| crystal | case | theory | remark | Zr 3d5/2 relative binding energy (substrate line set to zero) [eV] |
|---|---|---|---|---|
| hydroxylated monoclinic ZrO<sub>2</sub>(-111) surface (4.5 bridging OH/nm²) | surface Zr atom (bonded to 6 O, and to N of the adsorbate; 1.5 Å below the adsorbate-free surface's top heavy atom) beside the adsorbed product of the step O-Zr(C5H5)(NMe2)2* + O3 → O-Zr(C5H5)(NMe2)(NMeCH2-OOOH)* (earlier: ZrCp(NMe2)3 binds at O-H and loses NMe2 as HNMe2), coverage 0.75 per nm² | PBEsol ΔSCF on r2SCAN+rVV10 geometries | its lab check passed, but had no case like this; the product may have lower forms; less sure for a transition metal in a compound | -0.22 |